First-principles data

r2SCAN predicts that monoclinic Np2Tc3Ge4 (P2_1/c) has an E_f of -0.49 eV/atom.

r2SCAN+rVV10 predicts that monoclinic NaInGeS3 (P2_1/m) has an E_f of -0.81 eV/atom.

r2SCAN+rVV10 gives TlCdPaBr6 (P-31c) an E_f of -1.20 eV/atom.

r2SCAN+U predicts that orthorhombic In2UMoO8 (Cmmm) has an E_f of -2.36 eV/atom.

r2SCAN predicts that trigonal Hf3Pd4In2 (P-3m1) has an E_f of -0.62 eV/atom.

r2SCAN predicts that monoclinic Sr2Pt2Zn (C2/c) has an E_f of -0.84 eV/atom.

r2SCAN predicts that Sc4SnGe2 (I-42d) has an E_f of -0.84 eV/atom.

r2SCAN predicts that cubic Ba3CaPt (Pm-3m) has an E_f of -0.42 eV/atom.